Computed values

rhombohedral Sn2Mg (R32, no. 155), In_Mg center, 1 out of 8
functional: HSE
remark: doubtful: it includes the strain energy of another functional's geometry
substitution energy: 0.19 eV

alpha-TeVO4(001) surface, 12.1 Å thick layer
functional: HSE12
electron affinity: 3.83 eV

Pd3Ag (Pm-3m), (111) surface, 9.0 Å film
functional: GGA-PBEsol
work function: 5.20 eV

orthorhombic Al2MnGe(001) surface (Cmcm, no. 63), 11.8 Å thick layer
functional: HSE12
net moment: 0.68 μB/atom

orthorhombic Zn6Cu5(010) surface (Immm, no. 71), 9.4 Å thick layer
functional: r²SCAN
remark: doubtful
density of states within about 0.2 eV of the Fermi level: 0.288 states/eV per atom

CsAuC2 (P4/mmm), (110) surface, 6.7 Å film
functional: HSEsol
electron affinity: 2.23 eV

Al3Nb5, thin (101)-oriented layer, thickness: approx. 11 Å
functional: SCAN+rVV10
work function: 4.34 eV

trigonal Al2In2NP3(11-20) surface (P3m1, no. 156), 7.7 Å thick layer
functional: r²SCAN
mean distance to the nearest neighbour: 2.249 Å
distance between the film's outermost nuclei: 6.836 Å
shortest distance between two atoms: 2.058 Å

BaZn2Sb2 (P4/nmm), (100) surface, 5.0 Å film
functional: HSE
remark: doubtful: it includes the strain energy of another functional's geometry
surface energy: 0.39 J/m2

tetragonal Ni3Pt4Fe(100) surface (I4/mmm, no. 139), 9.5 Å thick layer
functional: HSEsol
work function: 4.79 eV

Hf3Zr3GaBi2 (P-62m), neutral Zr vacancy, 27-atom cell
functional: GGA-PBEsol
density of states within about 0.4 eV of the Fermi level: 0.607 states/eV per atom

orthorhombic PdPtSi (Amm2, no. 38)
functional: GGA-PBEsol
energy of formation: -0.72 eV/atom